DFT results

cation-first junction between InAs and underlying In$_{2}$PAs held at +1.5% strain / HSE06 with PBE spin-orbit shift and PBE potential alignment (remark: positive if it keeps its carrier in the second material) / valence band offset: -0.107 eV / CB offset: -0.252 eV
cation-first junction between Al$_{4}$AsSb$_{3}$ and underlying GaIn$_{3}$As$_{4}$ held at +0.8% strain / VASP (LAK) (remark: positive if it keeps its carrier in the second material) / valence band offset: -0.103 eV / CB offset: 0.741 eV
cation-first junction between GaIn$_{3}$P$_{4}$ and underlying GaAs held at −0.9% strain / HSE06 with PBE spin-orbit shift and PBE potential alignment (remark: positive if it keeps its carrier in the second material) / valence band offset: 0.340 eV / CB offset: 0.0172 eV
AlGaP2 on GaInAs2 at −1% strain, cation first / VASP (PBE) (remark: positive if it keeps its carrier in the second material) / valence band offset: 0.389 eV / CB offset: 0.522 eV
cation-first GaInPSb/InAs at −0.8% strain with P–Ga pairs / our DFT code (r2SCAN) (remark: positive if it keeps its carrier in the second material) / valence band offset: -0.327 eV / CB offset: 0.295 eV
cation-first junction between AlIn$_{3}$PAs$_{3}$ and underlying AlGaAsSb held at +0.7% strain / our DFT code (PBE) (remark: positive if it keeps its carrier in the second material) / valence band offset: 0.433 eV / CB offset: -0.207 eV
Al$_{2}$GaInP$_{4}$ with its cation plane in contact with +1.25% strained silicon / HSE06 with PBE spin-orbit shift and PBE potential alignment (remark: positive if it keeps its carrier in the second material) / valence band offset: 1.13 eV / CB offset: 0.150 eV
cation-first junction between Al$_{3}$InAsSb$_{3}$ and underlying AlGa$_{3}$Sb$_{4}$ held at +0% strain / VASP (PBE) (remark: positive if it keeps its carrier in the second material) / valence band offset: 0.278 eV / CB offset: -0.0462 eV